{"compound": "interstitial H near the interface of HfO2 on Si(001)", "system": "2.2 Å into the amorphous HfO2 from interface 1, the upper (001) face of Si against HfO2, bonded to 1 O at charge +1, bonded to 1 Hf + 1 Si at charge -1", "method": "HISS", "remark": "one site in one model; shallow levels aren't counted", "stable charge state throughout the Si band gap [e]": 1}
{"compound": "β-Ga2O3", "space_group": "C2/m", "system": "W on Ga's site, octahedral Ga site, charge +3, no free-carrier scattering, averaged over directions", "method": "HSE06 (partly with r²SCAN force constants) + T-matrix and Boltzmann transport", "remark": "the same calculation in r2SCAN missed its lab check on dopants that give free carriers; the defect's scattering is probably a little low; the change in the bonds probably reaches beyond the atoms calculated", "κph (T = 300 K, n_def = 1 × 10¹⁷ cm⁻³) [W/m·K]": 16.2, "κph (T = 300 K, n_def = 1 × 10¹⁸ cm⁻³) [W/m·K]": 16.0, "κ_lat(300 K) at a defect concentration of 1×10¹⁹ cm⁻³ [W/m·K]": 14.6, "lattice thermal conductivity κL (300 K, 1e20 defects/cm³) [W/m·K]": 9.56, "phonon thermal conductivity at room temperature and a defect density of 1 × 10²¹ cm⁻³ [W/m·K]": 4.16}
{"compound": "O substituting for one Ti atom at a depth of 5.1 Å in Si/Ti-terminated TiSi(210)", "system": "axes b < c < a, O relaxes off the site", "method": "RPBE on rescaled rev-vdW-DF2 geometries", "remark": "the same calculation in rev-vdW-DF2 missed its lab check on pure metals", "O_Ti defect formation energy with chemical potentials from gas-phase H₂O minus H₂ for O and the elemental solid for Ti [eV]": 3.67}
{"compound": "Cl_O defect in a-In-Ga-Zn-O with a cation ratio of In:Ga:Zn = 2:1:1", "system": "on a fourfold-coordinated O site with In neighbors at 2.10, 2.17, 2.19 and 2.38 Å in the defect-free host", "method": "r2SCAN", "remark": "a learned potential made the glass; not checked against measurements; one site in one model", "ΔE_rxn of O vacancy filling (½Cl₂ reference, charge 0 → +1, EF = EC, negative when favored) [eV]": -2.33, "ΔE_rxn of O vacancy filling (½Cl₂ reference, charge +2 → +1, EF = EC, negative when favored) [eV]": -2.40}
{"compound": "the reaction SiHI* → SiI* + H* on Cu(111)", "method": "harmonic transition-state theory on rev-vdW-DF2", "remark": "this method missed its lab check on barriers", "log10 k_fwd (s⁻¹) at 200 °C": 9.0, "log10 k_fwd (s⁻¹) at 300 °C": 9.6, "log10 k_fwd (s⁻¹) at 400 °C": 10.1, "log10 of the reverse rate constant in s⁻¹ at 300 °C, per site at unit coverages": 10.6}
{"compound": "reaction Ru(CH2CHCHCH2)(PhEt)* → Ru(CH2CHCHCH)(PhEt)* + H* on Ru(0001) precovered with 7.5 NH per nm²", "system": "1.59 nm² cell, PhEt: ethylbenzene", "method": "harmonic transition-state theory on optB88-vdW//rev-vdW-DF2", "remark": "the same calculation in rev-vdW-DF2 missed its lab check on clean surfaces' barriers; may be too fast, as any rise to the separated fragments isn't counted", "log10 k_fwd (s⁻¹) at 200 °C": 7.8, "log10 k_fwd (s⁻¹) at 300 °C": 8.9, "log10 k_fwd (s⁻¹) at 400 °C": 9.6, "log10 of the unblocked reaction probability per gas-surface encounter at 300 °C (no blocking by the layer)": -1.4}
{"compound": "Ca-doped polar orthorhombic (Pca2_1) Hf₀.₅Zr₀.₅O₂ with Ca on 3.12% of cation sites, compensating vacancies on 1.56% and uncompensated vacancies on 1.56% of the O sites", "system": "no applied stress, one quasirandom Zr₁₆Hf₁₅CaO₆₂ supercell, lowest-energy route found for polarity inversion of 32 f.u., path unconstrained", "method": "r2SCAN", "remark": "not checked against measurements; the saddle is unconfirmed; a path that begins at a vacancy wasn't tried", "activation barrier for ferroelectric switching [meV per formula unit]": 42.3}
{"compound": "amorphous SiO₂ surface bearing 4.1 OH groups per nm²", "system": "reaction O-H* + AlMe2(OiPr) → O-AlMe2* + iPrOH (AlMe2(OiPr) = isopropoxodimethylaluminium) at a full inhibitor layer of bis(dimethylamino)dimethylsilane (bound by SiMe2(NMe2)2 + H* → SiC4H12N* + C2H7N; 2.1 per nm²), less one molecule per cell,, 1.45 nm² slab cell, gas phase at 10 Pa", "method": "transition-state theory on optB88-vdW//r²SCAN+rVV10", "remark": "not checked against measurements; one patch of a glass that a learned potential made; the reference layer relaxed to a lower form; the slab has a lower form; with estimated vibrations", "log₁₀ of the net reaction rate per surface site (s⁻¹) at 150 °C, side reactions ignored": 1.6, "log₁₀ of the net reaction rate per surface site (s⁻¹) at 250 °C, side reactions ignored": 4.0, "log₁₀ of the net reaction rate per surface site (s⁻¹) at 350 °C, side reactions ignored": 4.1}
{"compound": "the aqueous cleavage of the Si-N bond of SiF3-NHSiH3 (a cluster model of silicon nitride) by water (helped by H2PO4⁻)", "system": "3 further explicit waters, etchant at 1 mol/L, associative path", "method": "ωB97M-V/SMD//B3LYP-D4", "remark": "this method missed its lab check", "electronic energy of the sixth intermediate relative to the separated reactants (adduct) [kJ/mol]": -101.2, "electronic energy of the seventh transition state relative to the separated reactants (H transfer) [kJ/mol]": -97.7, "electronic energy of the seventh intermediate relative to the separated reactants (adduct) [kJ/mol]": -102.3, "electronic energy of the eighth transition state relative to the separated reactants (Si-N breaks) [kJ/mol]": -60.3, "electronic energy of the exit-channel complex relative to the separated-reactant asymptote [kJ mol⁻¹]": -111.2}
{"compound": "Mo(110), with half a layer of O in threefold hollows (2×1)", "system": "O atom (in C4H10AlO; bonded to C and Al, and to Mo of the surface) of reacted AlMe2(OiPr) (split into C4H10AlO (on Mo and O) and CH3 (on Mo)), coverage 0.89 per nm²", "method": "r²SCAN+rVV10", "remark": "other products may be lower", "bond length d(O-C) [angstrom]": 1.46, "bond length d(O-Al) [angstrom]": 1.79, "r(O_ads–Mo_surf) [angstrom]": 2.27, "z coordinate relative to the highest non-hydrogen atom of the slab without adsorbate [angstrom]": 1.1}
{"compound": "α-AlF3(01-12) at its fivefold site", "system": "ligand transfer F* + SiHCl(CH3)2 → Cl* + SiHF(CH3)2, which hands Cl to a top Al atom (originally bonded to 5 F), 1.92 nm² cell", "method": "transition-state theory on HSE06-D3(BJ)//r²SCAN+rVV10", "remark": "r2SCAN+rVV10 missed its lab check on barriers; the products lie above the transition state", "log10(rate/s⁻¹) per free site, from the gas at 1 Torr and 150 °C": 3.9, "log10(rate/s⁻¹) per free site, from the gas at 1 Torr and 250 °C": 3.2, "log10(rate/s⁻¹) per free site, from the gas at 1 Torr and 350 °C": 2.7, "log10(k/s⁻¹) from the adsorbed state at 150 °C": 4.6, "log10(k/s⁻¹) from the adsorbed state at 250 °C": 6.1, "log10(k/s⁻¹) from the adsorbed state at 350 °C": 7.0}
{"compound": "gaseous gallium tribromide (GaBr3)", "system": "Ga atom (bonded to 3 Br), one molecule in free space", "method": "HSE06 ΔSCF on r²SCAN+rVV10 geometries", "remark": "its lab check passed, but lacked some of these elements", "Ga 2p3/2 binding energy shift relative to Ga bonded to 3 C in gas-phase trimethylgallium [eV]": 2.69}
{"compound": "hexagonal dipalladium silicide", "space_group": "P6̄2m, hexagonal", "system": "Hᵢ migration, over-barrier hopping only, D_min direction [001]", "method": "RPBE + harmonic transition-state theory on rescaled r²SCAN geometries and vibrations", "remark": "not checked against measurements", "log₁₀[D(100 °C)/(m² s⁻¹)]": -12.5, "log₁₀[D(400 °C)/(m² s⁻¹)]": -10.0, "log₁₀[D(800 °C)/(m² s⁻¹)]": -8.9, "activation energy for diffusion from the Arrhenius slope at 400 °C [eV]": 0.41, "log10 of the diffusion pre-exponential factor D0 (m²/s) at 400 °C": -6.9}
{"compound": "rhombohedral Ca₃Ni₇B₂", "space_group": "R3̄m, rhombohedral", "system": "r2SCAN lattice parameters and atomic positions", "method": "HSE06 + Boltzmann transport with a constant relaxation time", "remark": "the same calculation in r2SCAN missed its lab check on Hall coefficients for a constant mean free path; so anisotropic that a polycrystal's value can lie far from the mean", "ordinary low-field Hall coefficient RH for B ∥ a at 295 K (negative for electrons) [×10⁻¹⁰ m³/C]": -18.4, "ordinary Hall coefficient R0 in the low-field limit (T = 295 K, H ∥ c, negative for electrons) [×10⁻¹⁰ m³/C]": -9.00, "ordinary ⟨RH⟩ (295 K, B → 0, orientation average) [×10⁻¹⁰ m³/C]": -15.2}
{"compound": "gas-phase reaction GaH2Br → GaH2 + Br", "method": "ωB97M(2)//PBE0-D3(BJ)", "remark": "not checked against measurements", "bond dissociation enthalpy at 298 K [kJ mol⁻¹]": 389.2}
{"compound": "a-InGaZnO₄ (low density, 5.24 g/cc)", "system": "O atom (bonded to 2 In and 2 Zn; 3.62 Å from the defect) at an O vacancy (charge +2; the missing O was bonded to 1 In, 1 Ga and 1 Zn; nearest metals In at 2.3 Å, Zn at 2.4 Å, Ga at 2.8 Å, In at 3.1 Å and Ga at 3.4 Å)", "method": "r2SCAN", "remark": "such values missed their lab check; a learned potential made the glass", "NQCC C_Q for ¹⁷O [MHz]": 4.06, "EFG asymmetry parameter η": 0.48}
{"compound": "gaseous IrOF4⁺", "system": "singlet, cation of: tetrafluorooxoiridium", "method": "r²SCAN-D4//ωB97X-D3(BJ)", "ΔE_elec(triplet − singlet) [eV]": 0.33}
{"compound": "amorphous HfO₂ surface with an F coverage of 6.7 nm⁻²", "system": "etch step *HfF5 + HCl(g) → *HfF5-Cl + H (on 1 O) (HCl splitting its H-Cl bond), at a site where one Hf atom starts bonded to F at 1.89, F at 2.06, F at 2.09, F at 2.15, F at 2.16, O at 1.96 Å, 1.19 nm² cell", "method": "r²SCAN+rVV10", "remark": "one patch of a glass that a learned potential made; one site of one small amorphous model; the surface is metastable, as it has a lower form", "difference in zero-point energy between the transition state and the adsorbed state (TS minus adsorbed) [eV]": -0.03, "zero-point energy correction to the transition-state energy, relative to the separated reactants [eV]": 0.01, "zero-point energy change upon adsorption prior to reaction [eV]": 0.04, "ZPE correction to the reaction energy (separated reactants → product) [eV]": 0.12}
{"compound": "cubic yttrium sesquioxide", "system": "N interstitial (Nᵢ), using elemental reference phases for the atomic chemical potentials", "method": "rev-vdW-DF2 with HSE06 band edges", "remark": "a lower state may be missing; not checked against measurements", "defect formation energy E^f for a mid-gap Fermi level [eV]": 3.59, "favored charge state for the Fermi level at the gap center [e]": -1}
{"compound": "adsorbed Co monomer on Ta(110) stretched biaxially by 3%", "method": "transition-state theory on RPBE with r²SCAN+rVV10's prefactor", "remark": "not checked against measurements; functionals disagree on its spin", "per-path rate constant for hopping in the lowest-barrier direction at 25 °C [s⁻¹]": 2000, "per-path rate constant for hopping in the lowest-barrier direction at 100 °C [s⁻¹]": 140000, "per-path rate constant for hopping in the lowest-barrier direction at 250 °C [s⁻¹]": 1.8e+07, "per-path rate constant for hopping in the lowest-barrier direction at 400 °C [s⁻¹]": 2.6e+08}
{"compound": "C15b AuBe₅", "system": "r2SCAN lattice parameters and atomic positions", "method": "PBEsol + Boltzmann transport with a constant mean free path", "remark": "not checked against measurements", "three-axis average of the transverse orbital MR at a field-mean free path product of 100 T nm [%]": 0.29, "three-axis average of the transverse orbital MR at a field-mean free path product of 1000 T nm [%]": 17, "longitudinal orbital MR (three-axis average, field × mean free path = 100 T nm) [%]": 0.27, "longitudinal orbital MR (three-axis average, field × mean free path = 1000 T nm) [%]": 9.3}
{"compound": "bare Mo(110) versus β-Si₃N₄(0001) with 6.0 OH and 6.0 NH per nm²", "system": "initial uptake of MoCl5 after the inhibitor aniline (100 Pa; a full layer wherever it stays), gas-phase precursor at a pressure of 10 Pa", "method": "transition-state theory on r²SCAN+rVV10 (no better than guessing on published processes)", "remark": "this method missed its lab check on sticking probabilities; first steps on ideal surfaces, not a film's selectivity; the limits are for a further step that takes 1 s or no time; the slab has a lower form; this approach missed its lab check on selectivity; uptake on hydroxylated Si3N4 may be too high", "lower bound on log₁₀(r_Mo(110)/r_Si₃N₄) for hydroxylated Si₃N₄ at 250 °C": 0.0, "lower bound on log₁₀(r_Mo(110)/r_Si₃N₄) for hydroxylated Si₃N₄ at 400 °C": 3.0, "lower bound on log₁₀(r_Mo(110)/r_Si₃N₄) for hydroxylated Si₃N₄ at 550 °C": 2.4, "upper-bound estimate of the decadic logarithm of the uptake-rate ratio of Mo(110) to hydroxylated Si₃N₄ at 250 °C": 4.8, "upper-bound estimate of the decadic logarithm of the uptake-rate ratio of Mo(110) to hydroxylated Si₃N₄ at 400 °C": 4.8, "upper-bound estimate of the decadic logarithm of the uptake-rate ratio of Mo(110) to hydroxylated Si₃N₄ at 550 °C": 4.7}
{"compound": "amorphous In-Ga-Zn-O (In:Ga:Zn = 5:1:3)", "system": "In atom (neighbours O at 2.09, 2.11, 2.12, 2.13 and 2.32 Å; nearest metal Zn at 2.97 Å; 2.2 Å from the defect) at an O vacancy (charge +1; the missing O was bonded to 2 In, 1 Ga and 1 Zn; nearest metals Ga at 2.1 Å, In at 2.2 Å, In at 2.5 Å, Zn at 2.5 Å and In at 3.5 Å)", "method": "LAK on r²SCAN geometries", "remark": "a learned potential made the glass; the structure isn't a minimum in HSE06; it may ionize in a larger cell; this form is never the stable one in HSE06", "site-projected s spin magnetisation (PAW sphere) [electrons]": 0.011, "l = 1 projected spin population in the atom's PAW augmentation sphere [electrons]": 0.013, "net spin of d character in the atom's projector augmented-wave sphere [electrons]": 0.008}
{"compound": "the gas-phase reaction GaH2(vinyl) → GaH3 + C2H2", "method": "transition-state theory on r²SCAN-D4//PBE0-D3(BJ)", "remark": "not checked against measurements", "log10 k_uni (s⁻¹) in the high-pressure limit at 200 °C": -8.3, "log10 k_uni (s⁻¹) in the high-pressure limit at 300 °C": -4.5, "log10 k_uni (s⁻¹) in the high-pressure limit at 400 °C": -1.9}